Simulation summary

Compound; Space group; System; Theory; Result
rock-salt ScSe; -; Co_{Sc}, on 1 of 16 sublattice sites; PET-OMat-S (machine-learned potential); energy of substitution 1.44 eV
HfIr2Sc; No. 123; Ta_{Sc}, on 1 of 8 sublattice sites; DFT-r2SCAN; "length of lattice vector a 3.113 Å; c 7.004 Å; doped-site bond distance d_avg, averaged over the 14 nearest neighbours 2.975 Å; change in average atomic volume -0.447 %"
HfO6SnSr2; No. 14; Sn_{Sr}^{×}, simulation box of 40 atoms; DFT-HSE06; "theoretical largest gap near E_F 4.905 eV; theoretical highest occupied to lowest unoccupied eigenvalue gap 4.905 eV"
C2TaTi; No. 99; Nb_{Ta} (site 1 of 3), on 1 of 12 sublattice sites; DFT-PBEsol; energy of substitution 0.17 eV
PtTa2Te6; No. 2; -; rev-vdW-DF2; volume 27.1 A^3/atom
Ag2Au4Ca; No. 139; Ag_{i}^{×}, simulation box of 28 atoms; DFT-PBEsol; average DOS within approximately ±0.4 eV of the Fermi level 0.306 states/eV per atom
BaAu2SnSb; I-4m2; (100) surface, 4.7 Å film; r²SCAN+D3(BJ)-ATM; average DOS within approximately ±0.2 eV of the Fermi level 0.548 states/eV per atom
Sc6Ir3RhCu2; Cm; -; DFT-r2SCAN; "theoretical density 8.871 g/cc; average nearest-neighbor distance ⟨d_NN⟩ 2.783 Å; length of lattice vector a 9.197 Å; cell length b 6.346 Å; c 7.280 Å; cell angle beta (conventional cell) 108.5 deg"